Computed values

| crystal | symmetry | method | elastic shear modulus [GPa] | modulus of elasticity [GPa] | Poisson ratio | theoretical density [g/cm³] | modulus of hydrostatic compression [GPa] | Ranganathan–Ostoja-Starzewski anisotropy index |
|---|---|---|---|---|---|---|---|---|
| Cs3PaSe8 | I-42m | r²SCAN+rVV10 | 9.0 | 23.3 | 0.29 | 4.91 | 18.6 | 1.0 |
| Ti5MnRh4 | P4/mmm | DFT (r2SCAN) | 73.0 | 195 | 0.33 | 8.14 | 195 | 0.31 |
| C5H4CuN3O | Pnma | r²SCAN+rVV10 | 5.7 | 15.6 | 0.37 | 2.11 | 20.2 | 0.98 |
| V2CoPt3 | Cmmm | DFT (r2SCAN) | 116 | 295 | 0.27 | 14.7 | 215 | 0.91 |
| YScPdZn | P4mm | DFT (r2SCAN) | 36.5 | 96.0 | 0.32 | 6.33 | 87.1 | 0.10 |
| Ca5MgZn2 | I4/mcm | DFT (r2SCAN) | 10.2 | 27.1 | 0.33 | 2.34 | 25.8 | 1.0 |
| Ti2NiRh5 | Pbam | DFT (r2SCAN) | 129 | 330 | 0.28 | 10.2 | 246 | 0.52 |
| RbSc3F10 | Pmma | DFT (r2SCAN) | 33.4 | 80.4 | 0.20 | 3.43 | 40.5 | 2.2 |
| Y2Fe6Co6P7 | P-6 | DFT (r2SCAN) | 110 | 271 | 0.23 | 7.14 | 167 | 0.11 |
| Cs3Fe2Cl9 | P63/mmc | r²SCAN+U+rVV10 | 9.4 | 23.8 | 0.26 | 3.47 | 16.8 | 0.19 |
| Y4IrAl12 | Im-3m | DFT (r2SCAN) | 71.4 | 170 | 0.19 | 4.54 | 92.2 | 0.01 |
| Ca2MnGe2 | C2/m | DFT (r2SCAN) | 43.6 | 103 | 0.19 | 4.14 | 54.6 | 0.24 |
| Sc3Rh4In | R-3m | DFT (r2SCAN) | 69.5 | 182 | 0.31 | 8.36 | 157 | 0.03 |
| La4CuAl3 | P4/mmm | DFT (r2SCAN) | 26.7 | 68.2 | 0.28 | 5.42 | 50.8 | 1.6 |
| Pt6AgSb | Fm-3m | DFT (r2SCAN) | 53.0 | 147 | 0.39 | 18.1 | 219 | 0.31 |
| LiAuSb | F-43m | DFT (r2SCAN) | 6.5 | 18.9 | 0.45 | 8.35 | 62.0 | 0.07 |